Computed values

Mg4Ag2Cu in R-3m, neutral Ag vacancy, 28-atom cell by r²SCAN -> mean density of states in a window of roughly ±0.4 eV centred on EF 0.317 states/eV per atom
NiCdRb2F6 in #225 by r²SCAN (remark: not the ground state) -> electron effective mass 1.37 m_e
Pb3SeTe2(010) surface in #59, 6.4 Å thin film by LDA -> ionization potential 4.8 eV
Zr4N5(100) surface in #87, 3.6 Å thin film by GGA-PBEsol -> surface formation energy 1.6 J/m2
CoSnGe in #216, As_Ge, on 1 of 8 sublattice sites by r²SCAN -> lattice parameter a 5.895 angstrom, average distance from the dopant site to its 4 nearest neighbors 2.532 angstrom, atomic volume change ΔΩ/Ω0 0.231 %
AlTaSi(0001) surface in #153, 6.7 Å thin film by HSE -> mean density of states in a window of roughly ±0.2 eV centred on EF 0.387 states/eV per atom
Ni3Rh2(001) surface in #71, 19.2 Å thin film by SOGGA -> calculated band-gap energy 0.0 eV
RhCrV3Ta in #6 by GGA-PBEsol -> atomic volume 14 Å³/atom
Ge13SiC2 in #1, Pb_Ge (site 2 of 13), on 1 of 26 sublattice sites by BLYP (remark: doubtful: it includes the strain energy of another functional's geometry) -> substitution energy 0.3 eV
HfTi3O8 in Cm, neutral O vacancy (site 1 of 8), 36-atom cell by HSE (remark: doubtful) -> calculated widest gap in the density of states around EF 3.049 eV, net spin magnetisation per cell 2 μB, maximum spin magnetic moment on a single atom 0.759 μB
PtTi3O in #140, Vac_Ti^{0} (14-fold site), 40-atom host supercell, chemical potentials taken from the elemental phases by r²SCAN-L (remark: doubtful: it includes the strain energy of another functional's geometry) -> ΔEf 0.8 eV
Ga6PSb3As2 in #5 by HSE -> heat of formation -0.3 eV atom⁻¹